Task: estimate the a collision-limit estimate on ωB97M-V//PBE0-D3(BJ) result for the gas-phase reaction RhCp(CO)(NMe3) → RhCp(CO) + NMe3 (remark: not checked against measurements; a ground state's spin is unsure).
Answer: log₁₀ of the upper-bound high-pressure-limit rate coefficient in s⁻¹ at 200 °C 3.8, log₁₀ of the upper-bound high-pressure-limit rate coefficient in s⁻¹ at 300 °C 6.5 and log₁₀ of the upper-bound high-pressure-limit rate coefficient in s⁻¹ at 400 °C 8.3

Q: What does a collision-limit estimate on PBE0-D3(BJ) give for the gas-phase reaction [AlH2Br]2 → 2 AlH2Br (remark: not checked against measurements)?
A: The log₁₀ of the upper-bound high-pressure-limit rate coefficient in s⁻¹ at 200 °C is 2.8, the log₁₀ of the upper-bound high-pressure-limit rate coefficient in s⁻¹ at 300 °C is 5.4 and the log₁₀ of the upper-bound high-pressure-limit rate coefficient in s⁻¹ at 400 °C is 7.1.

Task: estimate the a collision-limit estimate on ωB97M-V//PBE0-D3(BJ) result for the gas-phase reaction Y(NEt2)3 → Y(NEt2)2 + NEt2 (remark: not checked against measurements).
Answer: log₁₀ of the upper-bound high-pressure-limit rate coefficient in s⁻¹ at 200 °C -19.7, log₁₀ of the upper-bound high-pressure-limit rate coefficient in s⁻¹ at 300 °C -12.6 and log₁₀ of the upper-bound high-pressure-limit rate coefficient in s⁻¹ at 400 °C -7.6

Task: estimate the a collision-limit estimate on PBE0-D3(BJ) result for the gas-phase reaction Zn(C5Me5)2 → Zn(C5Me5) + C5Me5 (remark: not checked against measurements).
Answer: log₁₀ of the upper-bound high-pressure-limit rate coefficient in s⁻¹ at 200 °C -4.0, log₁₀ of the upper-bound high-pressure-limit rate coefficient in s⁻¹ at 300 °C 0.3 and log₁₀ of the upper-bound high-pressure-limit rate coefficient in s⁻¹ at 400 °C 3.3

Task: estimate the a collision-limit estimate on r²SCAN-D4//PBE0-D3(BJ) result for the gas-phase reaction Ir(OAc)3 → Ir(OAc)2 + OAc (remark: not checked against measurements).
Answer: log₁₀ of the upper-bound high-pressure-limit rate coefficient in s⁻¹ at 200 °C -13.7, log₁₀ of the upper-bound high-pressure-limit rate coefficient in s⁻¹ at 300 °C -7.8 and log₁₀ of the upper-bound high-pressure-limit rate coefficient in s⁻¹ at 400 °C -3.6

Q: What does a collision-limit estimate on ωB97M-V//PBE0-D3(BJ) give for the gas-phase reaction BiMeCl2 → BiCl2 + Me (remark: not checked against measurements)?
A: The log₁₀ of the upper-bound high-pressure-limit rate coefficient in s⁻¹ at 200 °C is -5.2, the log₁₀ of the upper-bound high-pressure-limit rate coefficient in s⁻¹ at 300 °C is -1.2 and the log₁₀ of the upper-bound high-pressure-limit rate coefficient in s⁻¹ at 400 °C is 1.6.

Q: What does a collision-limit estimate on CCSD(T)//PBE0-D3(BJ) give for the gas-phase reaction ZnMeI → ZnI + Me (remark: not checked against measurements)?
A: The log₁₀ of the upper-bound high-pressure-limit rate coefficient in s⁻¹ at 200 °C is -16.6, the log₁₀ of the upper-bound high-pressure-limit rate coefficient in s⁻¹ at 300 °C is -10.6 and the log₁₀ of the upper-bound high-pressure-limit rate coefficient in s⁻¹ at 400 °C is -6.4.

Q: What does a collision-limit estimate on PBE0-D3(BJ) give for the gas-phase reaction Ga(NMe2)2(OiPr) → Ga(NMe2)2 + OiPr (remark: not checked against measurements)?
A: The log₁₀ of the upper-bound high-pressure-limit rate coefficient in s⁻¹ at 200 °C is -20.1, the log₁₀ of the upper-bound high-pressure-limit rate coefficient in s⁻¹ at 300 °C is -13.1 and the log₁₀ of the upper-bound high-pressure-limit rate coefficient in s⁻¹ at 400 °C is -8.2.

Q: What does a collision-limit estimate on r²SCAN-D4//PBE0-D3(BJ) give for the gas-phase reaction FeF2 → FeF + F (remark: not checked against measurements; a ground state's spin is unsure)?
A: The log₁₀ of the upper-bound high-pressure-limit rate coefficient in s⁻¹ at 200 °C is -44.8, the log₁₀ of the upper-bound high-pressure-limit rate coefficient in s⁻¹ at 300 °C is -34.0 and the log₁₀ of the upper-bound high-pressure-limit rate coefficient in s⁻¹ at 400 °C is -26.5.

Q: What does a collision-limit estimate on PBE0-D3(BJ) give for the gas-phase reaction Zn(iBu)Cl → ZnCl + iBu (remark: not checked against measurements)?
A: The log₁₀ of the upper-bound high-pressure-limit rate coefficient in s⁻¹ at 200 °C is -12.5, the log₁₀ of the upper-bound high-pressure-limit rate coefficient in s⁻¹ at 300 °C is -7.0 and the log₁₀ of the upper-bound high-pressure-limit rate coefficient in s⁻¹ at 400 °C is -3.1.

Task: estimate the a collision-limit estimate on r²SCAN-D4//PBE0-D3(BJ) result for the gas-phase reaction CuCp(NH3) → CuCp + NH3 (remark: not checked against measurements).
Answer: log₁₀ of the upper-bound high-pressure-limit rate coefficient in s⁻¹ at 200 °C -2.3, log₁₀ of the upper-bound high-pressure-limit rate coefficient in s⁻¹ at 300 °C 0.8 and log₁₀ of the upper-bound high-pressure-limit rate coefficient in s⁻¹ at 400 °C 3.1

Q: What does a collision-limit estimate on ωB97M(2)//PBE0-D3(BJ) give for the gas-phase reaction GeH3(OEt) → GeH2(OEt) + H (remark: not checked against measurements)?
A: The log₁₀ of the upper-bound high-pressure-limit rate coefficient in s⁻¹ at 200 °C is -21.6, the log₁₀ of the upper-bound high-pressure-limit rate coefficient in s⁻¹ at 300 °C is -14.8 and the log₁₀ of the upper-bound high-pressure-limit rate coefficient in s⁻¹ at 400 °C is -10.1.

Task: estimate the a collision-limit estimate on ωB97M(2)//PBE0-D3(BJ) result for the gas-phase reaction SeCl(OMe) → SeCl + OMe (remark: not checked against measurements).
Answer: log₁₀ of the upper-bound high-pressure-limit rate coefficient in s⁻¹ at 200 °C -8.4, log₁₀ of the upper-bound high-pressure-limit rate coefficient in s⁻¹ at 300 °C -3.9 and log₁₀ of the upper-bound high-pressure-limit rate coefficient in s⁻¹ at 400 °C -0.8

Q: What does a collision-limit estimate on CCSD(T)//PBE0-D3(BJ) give for the gas-phase reaction LiBr → Li + Br (remark: not checked against measurements)?
A: The log₁₀ of the upper-bound high-pressure-limit rate coefficient in s⁻¹ at 200 °C is -30.1, the log₁₀ of the upper-bound high-pressure-limit rate coefficient in s⁻¹ at 300 °C is -22.2 and the log₁₀ of the upper-bound high-pressure-limit rate coefficient in s⁻¹ at 400 °C is -16.7.

Task: estimate the a collision-limit estimate on CCSD(T)//PBE0-D3(BJ) result for the gas-phase reaction ZrBr3 → ZrBr2 + Br (remark: not checked against measurements; a ground state's spin is unsure).
Answer: log₁₀ of the upper-bound high-pressure-limit rate coefficient in s⁻¹ at 200 °C -32.2, log₁₀ of the upper-bound high-pressure-limit rate coefficient in s⁻¹ at 300 °C -23.6 and log₁₀ of the upper-bound high-pressure-limit rate coefficient in s⁻¹ at 400 °C -17.6

Q: What does a collision-limit estimate on PBE0-D3(BJ) give for the gas-phase reaction Mo(NtBu)2F2 → Mo(NtBu)2F + F (remark: not checked against measurements)?
A: The log₁₀ of the upper-bound high-pressure-limit rate coefficient in s⁻¹ at 200 °C is -39.4, the log₁₀ of the upper-bound high-pressure-limit rate coefficient in s⁻¹ at 300 °C is -29.4 and the log₁₀ of the upper-bound high-pressure-limit rate coefficient in s⁻¹ at 400 °C is -22.3.